Simulation summary

Cs2SnO3 (Cmcm) by r²SCAN+rVV10 -> quadrupole splitting of ¹¹⁹Sn 0.58 mm/s
SnYbEuCl6 (P-6) by r²SCAN+rVV10 -> quadrupole splitting of ¹¹⁹Sn 0.24 mm/s
SnEuCaCl6 (P312) by r²SCAN+rVV10 -> quadrupole splitting of ¹¹⁹Sn 0.29 mm/s
Ruddlesden–Popper SnCs2I2Cl2 by r²SCAN+rVV10 -> quadrupole splitting of ¹¹⁹Sn 0.49 mm/s